rev-vdW-DF2 gives Ir_2 cluster supported on a MoTe<sub>2</sub> monolayer (most favorable adsorption geometry found, cluster unreacted with the surface) (remark: the same calculation in r2SCAN+rVV10 missed its lab check; rests on an intact structure that is metastable against reacting with the surface) a binding energy per atom relative to isolated adatoms (positive = bound) of 0.27 eV, a ΔE for detaching one adatom to infinite separation on the surface of 0.55 eV, a ΔE per atom relative to bulk metal of 3.78 eV and a cluster binding energy per atom with respect to atoms in vacuum (> 0 if bound) of 3.93 eV.
B3LYP-D4/C-PCM gives the second transition state in the aqueous cleavage of the Si-O bond of SiH3-OH by HF2⁻ (3 further explicit waters, etchant at 1 mol/L, associative path; at this point: 2 H transfers) a Si–O distance to the leaving group of 1.871 Å and a magnitude of the imaginary wavenumber of 539 cm^-1.
r2SCAN-D4//ωB97X-D3(BJ) predicts that the gas-phase reaction HCl + SiF(OSiH3)3 → HF + SiCl(OSiH3)3 (second reactant: a molecular model of a fluoride; surface modeled: silica) (remark: not checked against measurements) has a ΔH‡ (298 K, singlet path, vs. separated reactants) of 148.8 kJ mol⁻¹.
rev-vdW-DF2 gives the reaction CCCC* → CCC* + C* on Al-terminated θ-CuAl2(001) (remark: this method missed its lab check; a much lower path may exist) an E<sub>a</sub> from the adsorbed reactant of 1.39 eV.